Simulation summary

compound	symmetry	method	result
C₄H₄N₆O₇	P-1	r²SCAN+rVV10	E above hull 731 meV per atom; E_coh per atom 4.34 eV/atom; mass density 1.84 g/cm3
ZnCl₂	P4₂/nmc	r²SCAN+rVV10	electric field gradient (EFG) V_zz at zinc nuclei 0.52 ×10²¹ V/m²; electric field gradient asymmetry η at the zinc nucleus 0.00; absolute value of eQV_zz/h at the zinc nucleus 1.53 MHz; highest-frequency Zn NQR line 0.459 MHz; electric field gradient (EFG) V_zz at chlorine nuclei -12.4 ×10²¹ V/m²; electric field gradient asymmetry η at the chlorine nucleus 0.76